Compound  Space group  Method  Absorption of a small sphere in water (400 to 700 nm) [μm²/μm³]  Absorption of a small sphere in water (700 to 1350 nm) [μm²/μm³]
Mg3AgGa2  P4/mmm  DFT (r2SCAN)  12  0.86
PdPt4Au4  I4/mmm  DFT (r2SCAN)  18  3.4
Ti3Ta2NbC6  C2/m  DFT (r2SCAN)  11  12
Fe2Rh5Pd  I4/mmm  DFT (r2SCAN)  8.2  2.5
Sc4Ru2PdSn  R-3m  DFT (r2SCAN)  16  7.7
Ca2Au3In4Si2  Cmmm  DFT (r2SCAN)  16  6.0
Pt3AgB  C2/m  DFT (r2SCAN)  22  4.6
CaLaPd4  F-43m  DFT (r2SCAN)  16  4.5
HfAuSi  Pnma  DFT (r2SCAN)  12  5.4
MoPd2Au  R3m  DFT (r2SCAN)  13  3.9
YNi2Al5  I4/mmm  DFT (r2SCAN)  14  7.1
Cu5Ag2  C2/m  DFT (r2SCAN)  30  1.0